Formula, Symmetry, Case, Functional, Remark, Formation energy [eV]
orthorhombic SnGe₂N₄, Imma, "neutral Sn_Ge defect (6-fold site), 28-atom supercell, elemental reference states", DFT (LDA), doubtful: it includes the strain energy of another functional's geometry, 0.32
trigonal titanium platinum selenide (TiPtSe₄), P-3m1, "neutral V_Se defect (next to 3 Pt), 24-atom supercell, elemental reference states", rVV10, doubtful: it includes the strain energy of another functional's geometry, 1.40
Ta2W2Se5Te3, P3m1, "neutral H interstitial, 36-atom cell, from the pure elements", optB88-vdW, doubtful: it includes the strain energy of another functional's geometry, -0.87
BaSrIn2O5, Cc, "neutral In vacancy (4-fold site), 36-atom cell, from the pure elements", SevenNet-l3i5 (machine-learned potential), -, 6.43